Computed values

1. pseudomorphic Si0.5Ge0.5 on Si(001), Ge atom (bonded to 2 Si at 2.40 to 2.41 Å and 1 Ge at 2.58 Å; 2.1 Å from the defect's centre; 2.2 Å into the Si0.5Ge0.5 from the interface) at a Ge vacancy (charge 0; 0.7 Å into the Si0.5Ge0.5 from the interface) in a stack: PBEsol ΔSCF on HSE06 geometries (remark: atoms' shifts narrowly missed their lab check; one small model of the interface; includes a wider rearrangement of the stack; atoms move off their sites) Ge 2p XPS chemical shift relative to the average binding energy inside defect-free Si0.5Ge0.5 -0.21 eV, ΔE_init(Ge 2p) relative to the mean binding energy inside defect-free Si0.5Ge0.5 0.06 eV, Ge 2p CLS, final-state term (zero at the mean line inside defect-free Si0.5Ge0.5) -0.27 eV
2. cubic yttrium oxide, germanium–calcium defect pair (Ge_Y–Ca_Y), charge 0, on the Y site with 6 O at 2.25 to 2.33 Å, atom: Ge with 4 O at 1.80 to 1.82 Å, part of the defect: HSE06 ΔSCF on r2SCAN geometries (remark: such values missed their lab check) Ge 2p binding energy minus that of germanium substituting for yttrium in charge state +1 -0.30 eV
3. GeO2 on Ge(001), Ge atom (bonded to 1 O at 1.79 Å and 3 Ge at 2.47 to 2.51 Å; 1.5 Å from the defect's centre; 0.9 Å into the amorphous GeO2 from the interface) at an O vacancy (charge 0; 1.5 Å into the amorphous GeO2 from the interface) in a stack: PBEsol ΔSCF on HSE06 geometries (remark: atoms' shifts narrowly missed their lab check; one small model of the interface) Ge 2p CLS vs. the same atom with the defect absent -0.14 eV, initial-state Ge 2p binding energy shift relative to the same atom in the defect-free structure 0.15 eV, final-state term of ΔEB(Ge 2p) relative to the same atom in the defect-free model -0.29 eV
4. silicon-I, tellurium–germanium defect pair (Te_Si–Ge_Si), charge 0, atom: Ge with 3 Si at 2.36 to 2.37 Å and 1 Te at 2.76 Å, part of the defect: PBEsol ΔSCF on r2SCAN geometries (remark: such values missed their lab check; one k-point can split like atoms by about 0.3 eV; less sure, as charge may have moved towards the hole) Ge 2p binding energy minus that of germanium substituting for silicon in charge state 0 0.04 eV
5. alpha-alumina, germanium–carbon defect pair (Ge_Al–C_Al), charge 0, atom: Ge with 6 O at 1.86 to 1.94 Å, part of the defect: r2SCAN ΔSCF (remark: such values missed their lab check) Ge 2p binding energy minus that of germanium substituting for aluminum in charge state +1 -1.04 eV, Ge 2p initial-state CLS vs. Ge_Al (q = +1) -1.10 eV, final-state contribution to the Ge 2p core-level shift relative to Ge on the Al site in charge state +1 0.06 eV
6. zincblende zinc sulfide, substitutional germanium on the zinc site (Ge_Zn), charge +2, atom: Ge with 4 S at 2.26 Å, part of the defect: HSE06 ΔSCF on r2SCAN geometries (remark: such values missed their lab check) Ge 2p binding energy minus that of germanium substituting for zinc in charge state 0 2.38 eV
7. diamond-cubic germanium, lithium–gallium defect pair (Li_i–Ga_Ge), at the measured lattice, charge 0, atom: Ge with 3 Ge at 2.44 to 2.48 Å, 1 Ga at 2.47 Å and 1 Li at 2.78 Å, 2.5 Å from the defect: r2SCAN ΔSCF (remark: such values missed their lab check; one k-point can split like atoms by about 0.3 eV) change in germanium 2p binding energy from its perfect-crystal value -0.22 eV, initial-state Ge 2p binding-energy shift with respect to the pristine crystal -0.20 eV, screening contribution to the Ge 2p binding-energy shift with respect to the pristine crystal -0.02 eV
8. SiO2/Si0.75Ge0.25(001) stack with the Si0.75Ge0.25 coherently strained to silicon, Ge atom (bonded to 2 Si at 2.40 to 2.41 Å and 1 Ge at 2.58 Å; 2.0 Å from the defect's centre; 8.1 Å into the Si0.75Ge0.25 from the other interface) at a Si vacancy (charge 0; 8.9 Å into the Si0.75Ge0.25 from the interface) in a stack: HSE06 ΔSCF (remark: atoms' shifts narrowly missed their lab check; one small model of the interface; the alloy is an ordered stand-in) Ge 2p XPS chemical shift relative to the average binding energy inside defect-free Si0.75Ge0.25 0.06 eV
9. HfO2 on (001)-oriented Ge, Ge atom (bonded to 1 F at 1.78 Å and 3 Ge at 2.45 to 2.46 Å; bonded to the added F; 0.7 Å into the Ge from the interface) at a Ge dangling bond (backed by three Ge) with added F (charge 0; 0.1 Å into the amorphous HfO2 from the interface) in a stack: PBEsol ΔSCF on HSE06 geometries (remark: atoms' shifts narrowly missed their lab check; one small model of the interface; includes a wider rearrangement of the stack; atoms move off their sites) Ge 2p BE shift (zero at the mean line inside defect-free Ge) -0.05 eV, germanium 2p chemical shift excluding final-state screening, referred to the average photoemission line inside the Ge without the defect -0.30 eV, core-hole relaxation contribution to the Ge 2p photoelectron binding-energy shift, with zero at the mean line inside the defect-free germanium 0.25 eV
10. baddeleyite (zirconia), strontium–germanium defect pair (Sr_Zr–Ge_Zr), charge -2, atom: Ge with 6 O at 1.81 to 2.07 Å, part of the defect: HSE06 ΔSCF on r2SCAN geometries (remark: such values missed their lab check) Ge 2p binding energy minus that of germanium substituting for zirconium in charge state 0 -0.45 eV